{"compound": "geminal-silanol-terminated α-quartz SiO2(0001) (9.7 OH nm⁻²)", "system": "etch step (*O)2Si(OH)2 + H3PO4(g) → (*O)Si(OH)2(OPO(OH)2) + *OH (H3PO4 breaking the Si-O back bond), 1.44 nm² surface cell", "method": "r²SCAN+rVV10", "Si-O distance at the transition state (a bond that the reaction forms) [Å]": 1.72, "O-H distance at the transition state (a bond that the reaction forms) [Å]": 0.98, "O-H distance at the transition state (a bond that the reaction breaks) [Å]": 1.91, "Si-O distance at the transition state (a bond that the reaction breaks) [Å]": 2.53}